Computed values

Q: What does HSE06 ΔSCF on r2SCAN+rVV10 geometries give for a Zr atom (in a molecule with no bond to the surface; bonded to 3 N and 5 C) of intact adsorbed ZrCp(NMe2)3 on amorphous SiO2 with 4.1 OH groups/nm² (coverage 0.69 × 10¹⁴ cm⁻²) (remark: not checked against measurements; one small patch, and a learned potential made the glass; the surface is metastable, as it has a lower form; at best metastable, as a reacted form is lower; less sure for a transition metal in a compound)?
A: The core-level Zr 3d5/2 binding-energy shift (relative to Zr bonded to 3 N and 5 C in gaseous ZrCp(NMe2)3) is 0.87 eV.

Task: estimate the r2SCAN+rVV10 result for the etch step (*Si)SiHCl2 → *SiH + SiCl2(g) (SiCl2 leaving) on hydrogen-terminated silicon (111) with one Si-H bond per top-layer atom (supercell cross-section 1.15 nm²) (remark: this method missed its lab check on desorption).
Answer: reaction energy (products separated) 1.99 eV and E_des of the gaseous product 0.35 eV

Q: What does ωB97X-D3(BJ) give for gaseous Si(OH)(OEt) (name: ethoxo(hydroxo)silicon)?
A: The shortest distance from the central silicon atom to a ligand oxygen atom is 1.634 angstrom, the longest Si–O distance from the central atom to a ligand is 1.669 angstrom and the bond angle ∠(O–Si–O) is 101 degrees.

Q: What does ωB97M-V//PBE0-D3(BJ) give for the gas-phase reaction ReO3Me + NH3 → ReO3(NH2) + CH4 (remark: not checked against measurements)?
A: The reaction enthalpy ΔHr at T = 298 K is -35.9 kJ/mol, the Gibbs free energy of reaction at 298 K and 1 bar is -37 kJ/mol, the Gibbs free energy of reaction at 500 K and 1 bar is -38 kJ/mol and the Gibbs free energy of reaction at 700 K and 1 bar is -38 kJ/mol.